{"compound": "α-cristobalite SiO₂(101) surface with 4.9 single silanol groups per nm²", "system": "band of the Si-O stretch of OH bonded to Si (the lower in wavenumber of 2 such; 3 modes per cell) at the reacting site after the step Ge-O-H* + HfCl4 → Ge-O-HfCl3* + HCl (earlier: GeCl4 binds at O-H and loses Cl as HCl, then H2O replaces the grafted group's Cl with OH, releasing HCl (three times)), 1.6 nm² per periodic cell", "method": "rev-vdW-DF2", "remark": "the product may have lower forms", "average length of the bonds undergoing the stretching vibration [Å]": 1.639}